O vacancy with added F near the amorphous HfO2/amorphous Al2O3 interface, distance from interface 1 into the amorphous Al2O3: 1.9 Å by hybrid DFT (HSE06) (remark: one site in one model; a lower structure may be missing; not checked against measurements) => energy change on passivation, atoms exchanged with F2 molecules, Fermi level at midgap of amorphous HfO2 (negative if exothermic) -4.83 eV, energy change on passivation from HF, evolving 1/2 H2, with the Fermi level at midgap of amorphous HfO2 (exothermic < 0) -1.92 eV
an N dangling bond (backed by two Ga and one Al) with added F near the interface of Al2O3 on Al0.25Ga0.75N(0001), 1.3 Å into the Al0.25Ga0.75N from interface 2, the N face, (000-1), of Al0.25Ga0.75N against Al2O3 by HISS (remark: one site in one model; the site was built around H, so may be tight; a lower structure may be missing; the passivant doesn't stay bonded at the defect; the defect moves or rebonds away from this site; not checked against measurements) => defect passivation energy with a reservoir of F2 molecules and a mid-gap Fermi level in Al0.25Ga0.75N (negative for an exothermic reaction) -2.11 eV, passivation energy ΔE_pass with HF as precursor and 1/2 H2 as by-product (negative = exothermic), EF at midgap of Al0.25Ga0.75N 0.93 eV